Calculated properties

Formula; Case; Functional; Remark; Imaginary frequency ωi of the unstable mode in an otherwise rigid glass [1/cm]; Distance between the attacked and leaving Si atoms [Å]; Internuclear distance r between the attacked silicon and the nitrogen of the attacking molecule [Å]; Distance between the attacking molecule's nitrogen and the transferring hydrogen [Å]; Leaving Si–transferred H separation [Å]
amorphous SiO_x (x = 1.75) in a supercell of composition Si40O70; reaction Si-Si + NH3 → Si-NH2 + H-Si of one molecule with one Si-Si bond, at the saddle point for a chosen 2.31 Å Si–Si bond whose attacked Si is bonded to 3 O and 1 Si and whose leaving Si is bonded to 3 O and 1 Si at 104°, 112° and 113° to it; r2SCAN+rVV10; "the glass is a bond-switching model; other bonds change too"; 1374; 2.51; 1.76; 1.51; 2.07